| Formula | Space group | System | Functional | Result |
|---|---|---|---|---|
| NbICl$_{3}$ | Immm | - | TASK | calculated band gap 1.5 eV |
| La$_{5}$ZnI$_{4}$ | I4/m | - | r²SCAN+rVV10 | net spin moment 0.0 Bohr magnetons per atom |
| TaNbB(150) slab | Cmcm | - | r²SCAN+rVV10 | work function Φ 4.7 eV |
| In2Ga4O9 | C2/m | temperature: 300 | Boltzmann equation in r²SCAN | lattice thermal conductivity (κ$_{xx}$ + κ$_{yy}$ + κ$_{zz}$)/3 at 300 K (r2SCAN, BTE) 11.74 W/mK; r2SCAN phonon thermal conductivity κ$_{ph}$ in the direction of poorest heat conduction at 300 K 9.10 W/mK; κ$_{L}$,max/κ$_{L}$,min at 300 K (r2SCAN, BTE) 1.65; r2SCAN BTE mode-averaged phonon linewidth normalized by frequency at 300 K 1.28 %; proportion of κ$_{L}$ due to wave-like phonon tunnelling at 300 K (Boltzmann equation, r2SCAN) 4.41 % |